Crystal & Case & Functional & Remark & Spin density integrated over the atom's Voronoi cell [electrons] \\
\hline
monoclinic HfO$_{2}$ & Nb$_{\mathrm{Hf}}$–Ca$_{\mathrm{Hf}}$ center, charge 0, spin 1/2, about C1 symmetry, nucleus: Hf with 7 O at 2.04 to 2.20 Å, 2.09 Å from the atom with the most spin & r2SCAN on HSE06 geometries & this charge is never the stable one & -0.018 \\